According to HSE06 hybrid DFT, PuU₂Rb₃O₉ (P3̄m1) has a calculated E_gap of 1.31 eV.
According to r2SCAN meta-GGA, Ni₉Mn₂Cr (P4/mmm) has an EFG tensor eigenvalue Vzz for Cr of 1.70 ×10²¹ V/m², a Cr quadrupolar asymmetry parameter ηQ of 0.00, an absolute value of eQV_zz/h at the chromium nucleus of 6.17 MHz, a maximum chromium nuclear quadrupole resonance (NQR) frequency of 3.09 MHz, an EFG tensor eigenvalue Vzz for Mn of 0.24 ×10²¹ V/m² and a Mn quadrupolar asymmetry parameter ηQ of 0.00.
At the r²SCAN+U level, Bi2FeF8 (C2/m) shows a single-crystal elastic constant C44 of 26.0 GPa, a single-crystal elastic constant C55 of 47.9 GPa, a single-crystal elastic constant C66 of 12.8 GPa, a single-crystal elastic constant C15 of 3.2 GPa, a single-crystal elastic constant C25 of 33.7 GPa and a single-crystal elastic constant C35 of 27.9 GPa.
According to r2SCAN meta-GGA, Al₃Cu₂CoHf₃ (P6̄2m) has an EFG tensor eigenvalue Vzz for Hf of -13.5 ×10²¹ V/m², a Hf quadrupolar asymmetry parameter ηQ of 0.23, an absolute value of eQV_zz/h at the hafnium nucleus of 1102 MHz, a maximum hafnium nuclear quadrupole resonance (NQR) frequency of 235 MHz, an EFG tensor eigenvalue Vzz for Co of -2.88 ×10²¹ V/m² and a Co quadrupolar asymmetry parameter ηQ of 0.00.
According to r2SCAN meta-GGA, Pt₃Pd₂Nb (P2₁/m) has an optical reflectivity R at 450 nm of 62 %, an optical reflectivity R at 550 nm of 64 %, an optical reflectivity R at 633 nm of 64 % and an optical reflectivity R at 650 nm of 64 %.
According to r²SCAN+rVV10, La₆GeAs₃P₂ (C2/m) has an orbital-resolved DOS at EF for La 5d (eV⁻¹ per La atom) of 0.28, an orbital-resolved DOS at EF for La 4f (eV⁻¹ per La atom) of 0.074, an orbital-resolved DOS at EF for Ge 4s (eV⁻¹ per Ge atom) of 0.002, an orbital-resolved DOS at EF for Ge 4p (eV⁻¹ per Ge atom) of 2.04, an orbital-resolved DOS at EF for As 4s (eV⁻¹ per As atom) of 0.003 and an orbital-resolved DOS at EF for As 4p (eV⁻¹ per As atom) of 0.32.
According to r2SCAN meta-GGA, Ir₅Sc₆Ge (Immm) has a spectral position of the reflectivity minimum of 440 nm and a minimum reflectance of the dip of 31 %.
According to HSE06 hybrid DFT, InAuPd₆ (P6̄m2) has a calculated E_gap of 0.00 eV.